First-principles data

the surface reaction AlCl3* → AlCl2* + Cl* on aluminum-terminated Al3Ti(110) precovered with 8.6 CH3/nm² (surface cell area 1.4 nm²) was studied in harmonic transition-state theory on r²SCAN+rVV10//rev-vdW-DF2 (remark: the same calculation in rev-vdW-DF2 missed its lab check on clean surfaces' barriers; the layer has a lower arrangement that the search missed; the barrier may be far too high, as the path may not begin at the reactant's lowest pose; the surface itself rearranges; counts from the reactant's rearranged layer; the top may be too high, as its layer is in a higher form than the reactant's; the layer is metastable; only an estimate, as no saddle converged; may be too fast, as any rise to the separated fragments isn't counted), where its base-10 logarithm of the reaction probability per incident gas molecule at 300 °C, if not blocked by the layer equals -15.0.
Within harmonic transition-state theory on r²SCAN+rVV10//rev-vdW-DF2, the reaction Rh(CH2CHCHCH2)(Cp)* → Rh(Cp)* + CH2CHCHCH2* on Rh(111) precovered with 5.7 NH per nm² (surface cell area 1.57 nm²) (remark: the same calculation in rev-vdW-DF2 missed its lab check on clean surfaces' barriers; the barrier may be too high, as the path starts above the reactants' lowest state; the saddle has no imaginary mode on a rigid slab; DFT didn't follow the whole path; the slab's lower magnetic state isn't used; may be too fast, as any rise to the separated fragments isn't counted) is found to have a base-10 logarithm of the reaction probability per incident gas molecule at 300 °C, if not blocked by the layer of -1.1.
Within harmonic transition-state theory on rev-vdW-DF2, MoO$_2$I$_2$* → MoOI$_2$* + O* on Mo(110) precovered with 14.3 Al/nm² (surface cell area 1.12 nm²) (remark: this method missed its lab check on clean surfaces' barriers; may be too fast, as any rise to the separated fragments isn't counted) is found to have a reactive sticking coefficient at 300 °C (log10) of 0.0.
the transfer of one hydrogen atom from CH$_3$CH(CH$_3$)OH* to the surface, leaving CH$_3$C(CH$_3$)OH*, on Ru(0001) initially covered with 1.9 Cp rings/nm² (surface cell area 1.59 nm²) was studied in harmonic transition-state theory on rev-vdW-DF2 (remark: this method missed its lab check on clean surfaces' barriers; any barrier to entering the layer is left out; may be too fast, as any rise to the separated fragments isn't counted), where its base-10 logarithm of the reaction probability per incident gas molecule at 300 °C, if not blocked by the layer equals -5.6.
Within harmonic transition-state theory on rev-vdW-DF2, NbI$_5$(a) → NbI$_4$(a) + I(a) on Si-terminated NbSi$_2$(10$\bar{1}$2) predosed to a coverage of 7.8 Cl atoms/nm² (surface cell area 1.53 nm²) (remark: this method missed its lab check on clean surfaces' barriers; the layer has a lower arrangement that the search missed; the surface itself rearranges; counts from the reactant's rearranged layer; the top may be too high, as its layer is in a higher form than the reactant's; any barrier to entering the layer is left out; no saddle, as the path falls straight to the products; may be too fast, as any rise to the separated fragments isn't counted) is found to have a base-10 logarithm of the reaction probability per incident gas molecule at 300 °C, if not blocked by the layer of -1.5.
Within harmonic transition-state theory on rev-vdW-DF2, MoO$_2$Br$_2$* → MoO$_2$Br* + Br* on H-precovered, Si-terminated tetragonal MoSi$_2$(112) (7.3 H/nm²) (surface cell area 1.24 nm²) (remark: this method missed its lab check on clean surfaces' barriers; the saddle has no imaginary mode on a rigid slab; the surface itself rearranges; the layer rearranges into a higher form than its reference, and a lower one may exist; may be too fast, as any rise to the separated fragments isn't counted) is found to have a base-10 logarithm of the reaction probability per incident gas molecule at 300 °C, if not blocked by the layer of 0.0.
Within harmonic transition-state theory on RPBE//rev-vdW-DF2, the transfer of one hydrogen atom from CH$_3$CH$_2$I* to the surface, leaving CH$_2$CH$_2$I*, on Ir(111) initially covered with 1.9 Cp rings/nm² (surface cell area 1.61 nm²) (remark: the layer has a lower arrangement that the search missed; any barrier to entering the layer is left out; further bonds break past the saddle) is found to have a base-10 logarithm of the reaction probability per incident gas molecule at 300 °C, if not blocked by the layer of -8.4.
Within harmonic transition-state theory on RPBE//rev-vdW-DF2, the reaction Al(CH3CH(CH2)CH3)3* → Al(CH3CH(CH2)CH3)2* + CH3CH(CH2)CH3* on Al/Ni-terminated NiAl(110) precovered with 7.3 CO per nm² (1.64 nm² cell) (remark: the barrier may be far too high, as the top wasn't joined to the reactant; any barrier to entering the layer is left out; no saddle, as the path falls straight to the products; may be too fast, as any rise to the separated fragments isn't counted) is found to have a base-10 logarithm of the reaction probability per incident gas molecule at 300 °C, if not blocked by the layer of -31.7.
the reaction Cu(iPr-amd)* → Cu(CH3CH(CH2)NC(CH3)NCH(CH3)CH3)* + H* on Al-terminated θ-CuAl2(001) precovered with 5.5 C2H5 per nm² (1.83 nm² cell, iPr-amd: N,N'-diisopropylacetamidinate) was studied in harmonic transition-state theory on r²SCAN+rVV10//rev-vdW-DF2 (remark: the same calculation in rev-vdW-DF2 missed its lab check on clean surfaces' barriers; the surface itself rearranges; the layer rearranges into a higher form than its reference, and a lower one may exist; may be too fast, as any rise to the separated fragments isn't counted), where its base-10 logarithm of the reaction probability per incident gas molecule at 300 °C, if not blocked by the layer equals -0.5.
Within harmonic transition-state theory on optB88-vdW//rev-vdW-DF2, the reaction Co(tmeda)Cl2* → Co(tmeda)Cl* + Cl* on Si-terminated CoSi2(111) precovered with 8.1 H per nm² (1.49 nm² cell, tmeda: tetramethylethylenediamine) (remark: the same calculation in rev-vdW-DF2 missed its lab check on clean surfaces' barriers; the layer has a lower arrangement that the search missed; the barrier may be far too high, as the path may not begin at the reactant's lowest pose; the barrier may be far too high, as the top wasn't joined to the reactant; no saddle, as the path falls straight to the products; may be too fast, as any rise to the separated fragments isn't counted) is found to have a base-10 logarithm of the reaction probability per incident gas molecule at 300 °C, if not blocked by the layer of 0.0.
Co(CO)$_3$(NO)* ⟶ Co(CO)$_2$(NO)* + CO* on Co/Si-terminated CoSi(100) with an H areal density of 12.8 atoms per nm² (surface cell area 1.17 nm²) was studied in harmonic transition-state theory on optB88-vdW//rev-vdW-DF2 (remark: the same calculation in rev-vdW-DF2 missed its lab check on clean surfaces' barriers; the layer rearranges into a higher form than its reference, and a lower one may exist; the barrier may be far too high, as the top wasn't joined to the reactant; no saddle, as the path falls straight to the products; may be too fast, as any rise to the separated fragments isn't counted), where its base-10 logarithm of the reaction probability per incident gas molecule at 300 °C, if not blocked by the layer equals -4.6.
the reaction Al(C2H5)3* → Al(C2H5)2* + C2H5* on Al-terminated γ-TiAl(110) precovered with 2.9 CH3CH(CH3)O per nm² (surface cell area 1.37 nm²) was studied in harmonic transition-state theory on rev-vdW-DF2 (remark: this method missed its lab check on clean surfaces' barriers; the saddle has no imaginary mode on a rigid slab; any barrier to entering the layer is left out; may be too fast, as any rise to the separated fragments isn't counted), where its base-10 logarithm of the reaction probability per incident gas molecule at 300 °C, if not blocked by the layer equals -0.5.
AlH(CH$_3$)$_2$(ads) → Al(CH$_3$)$_2$(ads) + H(ads) on Al-terminated Al$_3$Ta(110), CH$_3$-precovered at 8.6 nm⁻² (surface cell area 1.4 nm²) was studied in harmonic transition-state theory on r²SCAN+rVV10//rev-vdW-DF2 (remark: the same calculation in rev-vdW-DF2 missed its lab check on clean surfaces' barriers; the layer has a lower arrangement that the search missed; the layer rearranges into a higher form than its reference, and a lower one may exist), where its base-10 logarithm of the reaction probability per incident gas molecule at 300 °C, if not blocked by the layer equals -13.2.
Within harmonic transition-state theory on optB88-vdW//rev-vdW-DF2, the reaction Ni(CH2CHCH2)(Cp)* → Ni(Cp)* + CH2CHCH2* on Ni/Si-terminated NiSi(111) precovered with 2.6 N(CH3)2 per nm² (1.16 nm² cell) (remark: the same calculation in rev-vdW-DF2 missed its lab check on clean surfaces' barriers; the barrier may be too high, as the path starts above the reactants' lowest state; the layer rearranges into a higher form than its reference, and a lower one may exist; any barrier to entering the layer is left out; may be too fast, as any rise to the separated fragments isn't counted) is found to have a base-10 logarithm of the reaction probability per incident gas molecule at 300 °C, if not blocked by the layer of -0.2.
the reaction NiCp(NO)* → Ni(Cp)* + NO* on Si-terminated NiSi2(111) precovered with 5.2 I per nm² (surface cell area 1.15 nm²) was studied in harmonic transition-state theory on RPBE//rev-vdW-DF2 (remark: may be too fast, as any rise to the separated fragments isn't counted), where its base-10 logarithm of the reaction probability per incident gas molecule at 300 °C, if not blocked by the layer equals -20.5.
Within harmonic transition-state theory on rev-vdW-DF2, H abstraction from adsorbed AlH2Cp, giving adsorbed AlHCp and adsorbed H, on Al/Ru-terminated RuAl(110) (remark: this method missed its lab check on barriers) is found to have a reactive sticking coefficient at 300 °C (log10) of 0.0.